Computed values

DFT (r2SCAN) gives a neutral Cr-site vacancy (V_{Cr}) (6-fold site) in KCr3O8 (P-1) (relative to the pure elements, supercell of 36 atoms) (remark: doubtful: two programs disagree under PBEsol) a defect formation enthalpy ΔH_f of 9.15 eV. PET-MAD-S 1.6 (machine-learned potential) predicts that a neutral W-site vacancy (V_{W}) in W2Mo5 (I4/mmm) (Mo-rich limit, 35-atom supercell) has a defect formation enthalpy ΔH_f of 2.70 eV. DFT (r2SCAN) predicts that a Fe substitutional on Ga (Fe_{Ga}) (site 5 of 5) in ScGa5Al2N8 (Cm) (1 out of 10) has a lattice parameter a of 21.38 Å, a cell parameter along the b axis of 3.205 Å, a c-axis lattice parameter of 5.568 Å, a mean dopant-site bond length (CN = 4) of 1.976 Å and an atomic volume change ΔΩ/Ω_0 of 0.236 %. MACE-MPA-0 (machine-learned potential) gives a Ru substitutional on Co (Ru_{Co}) in CoPdGe4 (R-3m) (1 out of 4) a substitutional energy of 0.15 eV. DFT (r2SCAN) gives the (010) surface of FeTi2Si2 (C2/m) (5.6 Å film) a nearest-neighbor distance averaged over all atoms of 2.394 Å, a distance between the top and bottom atomic planes of the slab of 4.255 Å and a shortest nearest-neighbor distance of 2.289 Å. PET-OMAD-S (machine-learned potential) predicts that the (1 0 0) TaSi2C3 surface (I-4m2) (7.9 Å thin film) has an E_surf of 2.07 J/m2. DFT (LDA) gives Mo5RuPtAl (Pmm2) a DOS near E_F (about ±0.4 eV) of 0.629 states/eV per atom. HSE12s gives the (110) surface of TiNi4 (I4/m) (15.9 Å film) a calculated VBM–CBM gap of 0.00 eV. DFT (r2SCAN) gives the (110) surface of Cu2SiSeTe2 (Cmc21) (12.1 Å film) a nearest-neighbor distance averaged over all atoms of 2.408 Å, a distance between the top and bottom atomic planes of the slab of 10.68 Å and a shortest nearest-neighbor distance of 2.245 Å. vdW-DF gives a (100) film of TiAu (about 14 Å thick, with Cu for the outermost Au) a work function Φ of 3.61 eV. HSEsol predicts that HfVS2Se2 (Cm) has a calculated VBM–CBM gap of 0.00 eV. DFT (r2SCAN) gives the (1 0 0) Ag7Cu2 surface (P-1) (19.2 Å thin film) (remark: doubtful: a label or description may not fit the structure that was computed) an E_surf of 1.18 J/m2.